DFT results

At the r2SCAN+rVV10//rev-vdW-DF2 level, the decomposition of surface-bound CH3C(CH)CH2 to surface-bound CH3C(CH)CH and hydrogen adatom on Mo(110) (remark: not checked against measurements) shows a reaction energy relative to isolated adsorbed species, without coadsorbate interactions of -0.51 eV.
According to optB88-vdW//r2SCAN+rVV10, the reaction RuO4 → RuO3* + O* at a full inhibitor layer of iodoethane (bound by EtI → C2H4* + I* + ½ H2; 2.5 per nm²), less one molecule per cell, on Ru(0001) (clean surface) (1.57 nm² of surface per supercell) (remark: not checked against measurements; its electronic state is in doubt) has a reaction energy from the separated reactants to the adsorbed products of -4.89 eV.
According to rev-vdW-DF2, IrO(acac)* → IrO* + acac* on Ir(211) (acac: acetylacetonate) (remark: this method puts whole depositions too far uphill) has a reaction energy relative to isolated adsorbed species, without coadsorbate interactions of -0.66 eV.
According to rev-vdW-DF2//r2SCAN+rVV10, the reaction Ru(tmm)(CO)3 → Ru(tmm)(CO)2* + CO (Ru(tmm)(CO)3 = tricarbonyl(trimethylenemethane)ruthenium) at a full inhibitor layer of (3-aminopropyl)triethoxysilane (bound by APTES + H* → SiC7H18NO2* + C2H6O; 1.4 per nm²) on amorphous SiO2 with 4.1 OH per nm² (1.45 nm² cell) (remark: not checked against measurements; one patch of a glass that a learned potential made; other bonds change too; the slab has a lower form) has a reaction energy from the separated reactants to the adsorbed products of 1.24 eV and an energy of the separated products relative to the separated reactants of 1.34 eV.
According to optB88-vdW//rev-vdW-DF2, the decomposition of surface-bound CCHCHCO to surface-bound CCHCHC and oxygen adatom on Ni(111) (remark: not checked against measurements) has a reaction energy relative to isolated adsorbed species, without coadsorbate interactions of -0.19 eV.
According to rev-vdW-DF2, the reaction SiI* + H* → HI* + Si* on Si-terminated hexagonal MoSi2(10-11) (remark: not checked against measurements) has a reaction energy relative to isolated adsorbed species, without coadsorbate interactions of 1.35 eV.
According to HSE06-D3(BJ)//r2SCAN+rVV10 with a ωB97M-V cluster correction, the etch step (*N)2(*NH)SiF + PF5(g) → (*N)2SiF2···*NH(PF4) (PF5 adding across the Si-N back bond (to *NH)) on β-Si3N4(0001) with 6.0 × 10¹⁴ NH2/cm² and 6.0 × 10¹⁴ NH/cm² (simulation box with 1.50 nm² in-plane area) (remark: not checked against measurements; other bonds change too) has a relative energy of the product (separated reactants = 0) of 3.83 eV.